Calculated properties

sodium yttrium sulfide (NaYS4) (space group P4/nbm, #125) / r2SCAN / volume per atom: 20.8 Å³/atom